Calculated properties

[PBE0-D3(BJ)//ωB97X-D3(BJ)] gaseous HfHCl, name: chlorohydridohafnium (remark: not checked against measurements): first vertical ionization energy = 7.60 eV, adiabatic ionization energy (AIE) = 7.13 eV, electron affinity (vertical) = 0.79 eV, adiabatic electron affinity E_ea = 0.92 eV, VDE of the anion = 1.15 eV
[r²SCAN+rVV10] organosilicate glass (SiCOH) in porous form (methyl:Si = 2:3, cell formula Si27C18O45H54), reaction Si-O + HBr → Si-Br + H-O of one molecule with one Si-O bond, cleavage of one 1.63 Å bond chosen for a low-lying product, between an attacked Si bonded to 3 O and 1 C and a leaving O bridging 2 Si at an angle of 151° (remark: this method missed its lab check on reaction energies; the glass is a bond-switching model): Δ_rG at 25 °C and gas partial pressures of 1 bar each = 0.38 eV, Δ_rG at 400 °C and gas partial pressures of 1 bar each = 0.92 eV, Δ_rG at 900 °C and gas partial pressures of 1 bar each = 1.60 eV
[r²SCAN+rVV10] CuCl2 bulk phase (space group C2/m), etch reaction CuCl2(s) + 2 C2H6(g) → Cu(C2H5)2(g) + 2 HCl(g): energy change of the overall reaction per etched atom = 5.07 eV
[PBEsol + Boltzmann transport with a constant mean free path] tetragonal CoBe12 (space group I4/mmm), r2SCAN-optimized geometry (remark: the same calculation in r2SCAN missed its lab check): ordinary R_H (B ∥ a, B → 0, 295 K) = 4.84 ×10⁻¹⁰ m³/C, low-field ordinary R_H (295 K, H ∥ c) = -4.35 ×10⁻¹⁰ m³/C, orientation-averaged normal Hall coefficient at 295 K (low field, negative for n-type conduction) = 1.77 ×10⁻¹⁰ m³/C
[r²SCAN+rVV10] Si(100)-(2×1):Cl with one Cl per dimer atom, reaction Cl* + Si2H6 → H* + SiH2(SiH3)Cl, A = 1.18 nm² per cell (remark: not checked against measurements): ΔE_r for forming the adsorbed products from the non-interacting reactants = -0.01 eV, overall energy change of reaction from isolated reactants to isolated products = 0.00 eV, energy required to desorb the gaseous product = 0.01 eV
[PBEsol ΔSCF on r²SCAN+rVV10 geometries] clean α-Al2O3(0001) surface, surface O atom (bonded to 3 Al, and to Al of the adsorbate; 0.1 Å below the adsorbate-free surface's top heavy atom; one of 3 alike) beside intact adsorbed AlMe2Cl, at a coverage of 0.73/nm² (remark: its lab check passed, but had no case like this): O 1s XPS peak position on a binding-energy scale zeroed at the adsorbate-free surface's vacuum level and calibrated with one measured line = 536.38 eV, binding energy offset of the oxygen 1s photoemission peak from the substrate's own peak = 0.92 eV
[PBEsol ΔSCF on r²SCAN+rVV10 geometries] α-cristobalite SiO2(101) with 4.9 single silanols per nm², C atom (in C3H7O2Si; bonded to H and 2 O) of the adsorbed product of the step O-SiMe2(NMe2)* + HCOOH → O-SiMe2(O2CH)* + HNMe2 (earlier: SiMe2(NMe2)2 binds at O-H and loses NMe2 as HNMe2), coverage 0.61 per nm² (remark: its lab check passed, but had no case like this; the product may have lower forms; less sure, as electrons probably drifted into a level that the hole pulls down): C 1s XPS peak position on a binding-energy scale zeroed at the adsorbate-free surface's vacuum level and calibrated with one measured line = 295.31 eV
[ωB97M-V/C-PCM//B3LYP-D4] splitting of the Ti–N bond of Ti(OH)3-NHTi(OH)3 (a molecular model of the oxidised surface of titanium nitride) on reaction with H3PO4 in water, 3 additional explicit water molecules, 1 M etchant, pathway in which the metal first binds the incoming group (remark: this method missed its lab check; the metal has fewer neighbors than in many solids, so may react far more easily than its film; the metal may hold too few waters; ωB97M-V's barriers on metals are below measured ones; forms with a further bridge, which can be much lower, were left out): maximum Gibbs energy rise from the reactants or any minimum to a later transition state at 25 °C = 44.2 kJ mol⁻¹, base-10 logarithm of the per-bond Eyring rate in s⁻¹ at 25 °C and an etchant concentration of 1 mol L⁻¹ = 5.1
[optB88-vdW//rev-vdW-DF2] AlCpI adsorbed on Al/Rh-terminated RhAl(110) (remark: the same calculation in rev-vdW-DF2 missed its lab check; some starts fell apart, so it may be short-lived): ΔE_f [Al(s), CH4(g), HI(g), H2(g) reference] = 2.22 eV
[r²SCAN+rVV10] initially bare CoSi2(111), ending in a Si-Co-Si trilayer, after adsorbing 16.4 H per nm², reaction 1/2 H2(g) → H(surface), surface area of 1.10 nm² per cell (remark: not checked against measurements): average reaction energy from zero to this coverage = -0.34 eV, average reaction energy from 12.8 per nm² to this coverage = -0.01 eV
[r²SCAN+rVV10//rev-vdW-DF2] solid Mo(C5H4tBu)2O, crystal of discrete molecules packed in C2/c, 2 f.u. in the primitive cell (remark: the same calculation in rev-vdW-DF2 missed its lab check on differences between like compounds): static-lattice sublimation energy = 127.6 kJ mol⁻¹, subl. enthalpy (298 K, ΔE_static − 2RT approximation) = 122.6 kJ mol⁻¹
[DD-PBE0] Cl on O's site in amorphous Ga2O3, at an O site originally bonded to Ga at 1.81 Å, Ga at 1.87 Å, Ga at 1.92 Å (remark: a learned potential made the glass; not checked against measurements; one site in one model): (+/−) level's depth below the conduction band minimum = 0.55 eV